DFT results

[HSE06 with spin–orbit coupling] Cd0.6875Mg0.3125S/Zn0.375Cd0.125Mg0.5S heterojunction (substrate: GaAs(001)): barrier height for electrons going from Cd0.6875Mg0.3125S to Zn0.375Cd0.125Mg0.5S = 0.673 eV, barrier height for holes going from Cd0.6875Mg0.3125S to Zn0.375Cd0.125Mg0.5S = 0.200 eV, computed energy gap of Cd0.6875Mg0.3125S = 2.682 eV, computed energy gap of Zn0.375Cd0.125Mg0.5S = 3.556 eV
[HSE06 with spin–orbit coupling] InP/ZnS0.25Te0.75 heterojunction (substrate: InP(110)) (remark: this method failed a lab check: barrier for electrons): barrier height for electrons going from InP to ZnS0.25Te0.75 = 0.642 eV